Computed values

## amorphous InGaZnO4 (cooled at 270 K/ps), 10 O atoms (those within 4 Å of the defect) at an O vacancy (charge 0; the missing O was bonded to 1 In and 2 Ga; nearest metals Ga at 1.4 Å, Ga at 1.5 Å, In at 2.3 Å, In at 3.3 Å and In at 3.7 Å)
r²SCAN results
remark: not checked against measurements; a learned potential made the glass; includes a lasting rearrangement of the glass
average O 1s XPS binding-energy shift (initial-state approximation, referenced to the same atoms without the defect): 0.21 eV